RbThSe₂F (P2₁/m) by r²SCAN+rVV10 shifted to the HSE06 gap -> refractive index along the a axis at 589 nm 2.02, refractive index along c* at a wavelength of 589 nm 2.22, refractive index along the b axis at 589 nm 2.40
La3Ir4Si4 (Immm) by DFT (r2SCAN) -> perceptual lightness L* 73, CIE a* 3, CIELAB b* 2, colour coordinate C* (CIELAB) 3
Ce2Zn5Sn (Cmcm) by DFT (r2SCAN) -> ΔH_f -0.48 eV per atom
K₂AgBi (Cmcm) by r²SCAN+rVV10 -> nearest-neighbour bond length d(Ag–Bi) 2.78 Å, nearest-neighbour bond length d(K–Bi) 3.59 Å
MgCu₅Al₇ (Imm2) by DFT (r2SCAN) -> hyperbolic bandwidth 0.00 eV, mean imaginary part of the interband dielectric function from 800 to 2500 nm 62
Mg2Pd3Ag3 (Pmmm) by DFT (r2SCAN) -> V_zz at the Mg nucleus 0.41 ×10²¹ V/m², asymmetry parameter of the electric field gradient at Mg 0.70, magnitude of C_Q(Mg) 1.96 MHz, highest nuclear quadrupole resonance frequency of magnesium 0.546 MHz
Li₂NiZrO₄ (I4̄m2) by r²SCAN+U -> in-plane electron effective mass m*_ab 0.46 m_0
NiP₄ (C2/m) by DFT (r2SCAN) -> Bader volume averaged over Ni sites 10.9 Å³, Bader volume averaged over P sites 16.7 Å³